* amorphous InGaZnO4 cooled from the melt at 270 K/ps, O atom (bonded to 1 In and 2 Ga; 3.24 Å from the defect) at interstitial H (charge -1; as a hydroxyl; nearest metals Ga at 2.3 Å, Ga at 2.8 Å, In at 3.3 Å, In at 3.3 Å and In at 3.6 Å): DFT (r2SCAN) (remark: such values missed their lab check; a learned potential made the glass; metals trap two of the electrons, and in HSE06 such forms are almost never as stable as charge +1) nuclear quadrupole coupling constant C_Q of ¹⁷O 6.41 MHz, electric field gradient asymmetry parameter 0.31